{"compound": "ZrTiNbN₃", "space_group": "No. 156", "method": "DFT (r2SCAN)", "lowest optical phonon at the zone centre (negative if imaginary) [cm⁻¹]": 145.5}
{"compound": "Zr3S2Se3Te", "space_group": "P3m1", "method": "r²SCAN-L", "remark": "doubtful: it includes the strain energy of another functional's geometry", "formation energy [eV per atom]": -1.49}
{"compound": "Cu2HgSiSTe2Se", "space_group": "Cm", "method": "DFT (r2SCAN)", "mean distance from Se to its 4 nearest neighbours [Å]": 2.507, "mean distance from Te to its 4 nearest neighbours [Å]": 2.607}
{"compound": "In3AlPSb3", "space_group": "P3m1", "method": "DFT (r2SCAN)", "remark": "without LO-TO splitting", "highest zone-center phonon frequency [cm⁻¹]": 327}
{"compound": "GaAl₂N₃", "space_group": "No. 156", "system": "under biaxial strain of +2% in the (0001) plane", "method": "DFT (r2SCAN)", "lattice constant a [Å]": 3.183, "lattice constant c [Å]": 7.591, "density [g/cm³]": 4.131, "mean distance to the nearest neighbour [Å]": 1.908, "shortest distance from Ga to its first shell of neighbours [Å]": 1.955, "longest distance from Ga to its first shell of neighbours [Å]": 1.965}
{"compound": "KTlI2", "space_group": "R3m", "system": "+4.5% uniaxial strain along [11-20], other dimensions held", "method": "hybrid DFT (HSE06)", "remark": "without LO-TO splitting", "highest zone-center phonon frequency [cm⁻¹]": 95}
{"compound": "CdZn₄Te₄S", "space_group": "No. 82", "method": "DFT (r2SCAN)", "remark": "without LO-TO splitting", "highest zone-center phonon frequency [cm⁻¹]": 277}
{"compound": "anatase TiO2", "space_group": "I41/amd", "system": "+3% shear strain between [001] and [100]", "method": "r²SCAN+D3(BJ)-ATM", "mean electronic relative permittivity": 6.012, "long-wavelength refractive index (mean over directions)": 2.452, "experiment": "unstrained TiO2 (anatase, I41/amd): electronic permittivity = 6.25 (at 600 nm), refractive index = 2.52 (mean index)"}
{"compound": "Ca₂HgZnS₄", "space_group": "No. 160", "method": "DD-PBE0", "calculated smallest direct gap [eV]": 2.361}
{"compound": "Na₄Au₂PBi", "space_group": "No. 38", "method": "HISS", "transverse speed of sound in a polycrystal [km/s]": 1.529, "elastic Debye temperature [K]": 174.7}
{"compound": "Ga₅P₂As₂Sb", "space_group": "No. 160", "method": "rSCAN", "remark": "doubtful: the gap is so narrow that the bands may be crossed or inverted", "calculated smallest direct gap [eV]": 0.109}
{"compound": "Zr₂Ag₃Ge", "space_group": "No. 25", "method": "hybrid DFT (HSE06)", "remark": "without LO-TO splitting", "highest zone-center phonon frequency [cm⁻¹]": 211}